First-principles data

the first intermediate in the aqueous cleavage of the Si-C bond of Si(OH)2F-CH3 (a cluster model of a low-k organosilicate) by two HF (3 further explicit waters, etchant at 1 mol/L, its parts already together, associative path; at this point: adduct) was studied in ωB97M-V/SMD//B3LYP-D4, where its Si-C Wiberg bond order (bond to the leaving group) equals 0.78, its intrinsic atomic orbital charge on the central Si equals 1.87 e and its intrinsic atomic orbital charge on the leaving C equals -0.93 e.

the third transition state in the aqueous cleavage of the Si-C bond of SiF3-CH2Cl (a cluster model of a low-k film, as made or after a plasma) by OH⁻ (3 further explicit waters, etchant at 1 mol/L, associative path; at this point: Si-C breaks and H transfer) was studied in ωB97M-V/SMD//B3LYP-D4, where its Si-C Wiberg bond order (bond to the leaving group) equals 0.25, its intrinsic atomic orbital charge on the central Si equals 1.96 e and its intrinsic atomic orbital charge on the leaving C equals -0.70 e.

Within ωB97M-V/SMD//B3LYP-D4, the second intermediate in the aqueous cleavage of the Si-C bond of Si(OH)2F-CH2SiH3 (a cluster model of SiC or SiCO) by two HF (3 further explicit waters, etchant at 1 mol/L, its parts already together, associative path; at this point: adduct) is found to have a Si-C Wiberg bond order (bond to the leaving group) of 0.71, an intrinsic atomic orbital charge on the central Si of 1.87 e and an intrinsic atomic orbital charge on the leaving C of -1.11 e.

Within ωB97M-V/SMD//B3LYP-D4, the intermediate in the aqueous cleavage of the Si-C bond of SiF3-C2H5 (a cluster model of a low-k film, as made or after a plasma) by F⁻ (3 further explicit waters, etchant at 1 mol/L, associative path; at this point: adduct) is found to have a Si-C Wiberg bond order (bond to the leaving group) of 0.71, an intrinsic atomic orbital charge on the central Si of 1.89 e, an intrinsic atomic orbital charge on the leaving C of -0.72 e and a Si-O Wiberg bond order (new bond) of 0.30.

Within ωB97M-V/SMD//B3LYP-D4, the first transition state in the aqueous cleavage of the Si-C bond of Si(OH)F2-CH2SiH3 (a cluster model of SiC or SiCO) by water (helped by NH3) (3 further explicit waters, etchant at 1 mol/L, associative path; at this point: Si-O forms and H transfer) is found to have a Si-C Wiberg bond order (bond to the leaving group) of 0.79, an intrinsic atomic orbital charge on the central Si of 1.89 e, an intrinsic atomic orbital charge on the leaving C of -1.12 e and a Si-O Wiberg bond order (forming bond) of 0.25.